Calculated properties

| formula | case | method | remark | result |
|---|---|---|---|---|
| dried amorphous SiO2, with strained, exposed Si and 1.4 free OH per nm² | reaction MoO2Cl2 → MoO2Cl2* (in which the surface's O-Si bond parts) at a full inhibitor layer of aniline (bound by aniline → C6H6N* + H*; 1.4 per nm²), less one molecule per cell,, 1.45 nm² cell, gas at 10 Pa | transition-state theory on optB88-vdW//r²SCAN+rVV10 | not checked against measurements; an unconfirmed saddle; one patch of a glass that a learned potential made; the slab has a lower form; with estimated vibrations | Arrhenius activation energy of the reaction from the adsorbed state (400 °C) 0.38 eV; log10 of the rate constant of the reaction from the adsorbed state in s⁻¹ (400 °C) 10.4; log10 of the reverse rate constant in s⁻¹ (400 °C) 2.4; log10 of the forward rate per site in s⁻¹, ignoring the reverse reaction (400 °C) 3.0 |
| amorphous InGaZnO4 of low density (5.53 g/cm³) | In atom (bonded to 6 O; 3.46 Å from the defect) at interstitial H (charge +1; as a hydroxyl; nearest metals Ga at 2.4 Å, Ga at 2.5 Å, In at 2.7 Å, Ga at 2.8 Å and In at 3.5 Å) | r2SCAN meta-GGA | not checked against measurements; a learned potential made the glass; without the cell's charged background, about 0.2 eV higher per unit of positive charge; with the core hole its sign may differ | initial-state In 1s binding-energy shift (relative to its element's mean in the defect-free film) 0.04 eV; initial-state In 1s binding-energy shift (relative to the same atom without the defect) 0.25 eV |